Simulation summary

When D022 TaNi3 in I4/mmm (-3.6% biaxial strain in the (001) plane) is calculated with LDA, the lowest optical phonon at the zone centre (negative if imaginary) is 158.6 cm⁻¹.

When Ir2Cd3 in #164 (on the lattice of Ir2In3) is calculated with PET-OMat-S (machine-learned potential), the lowest optical phonon at the zone centre (negative if imaginary) is 67.41 cm⁻¹.